Simulation summary

Calculations on a neutral Ge vacancy (site 2 of 9) in Ge3Si in P3m1 (48-atom cell) with PBEsol (remark: doubtful) yield a total magnetization of the cell of 0.222 μ_B and a maximum atom-resolved spin moment of 0.045 μ_B.
Calculations on the (100) surface of Pt2Si in I4/mmm (7.9 Å film) with SevenNet-l3i5 (machine-learned potential) (remark: doubtful) yield a surface energy σ of 1.1 J/m^2.
Calculations on neutral v(Cu) in CuCrO2 in No. 12 (32 atoms/cell) with PBEsol yield a mean outward displacement of first-shell atoms from the defect site of 0.057 Å and a largest displacement of a host atom of 0.096 Å.
Calculations on neutral Se(S) in Pt3SSe5 in No. 156 (relative to the pure elements, supercell of 36 atoms) with PBE+D3(BJ) yield an E_f of 0.0 eV.
Calculations on the Mg3H2Cl4 (100) surface in No. 139 (3.6 Å thick layer) with PBE+D3 (remark: doubtful: it includes the strain energy of another functional's geometry) yield a surface energy σ of 0.4 J/m^2.
Calculations on the GeSi3 (100) surface in No. 12 (6.3 Å slab, dangling bonds saturated with H) with PBE yield a calculated minimum vertical band gap of 1.552 eV.
Calculations on the MgZnO2 (10-10) surface in No. 166 (5.2 Å thick layer) with MACE-MPA-0 (machine-learned potential) yield a surface energy σ of 1.4 J/m^2.
Calculations on InGa3As4 in No. 38 with r2SCAN yield a formation energy of -0.4 eV atom⁻¹.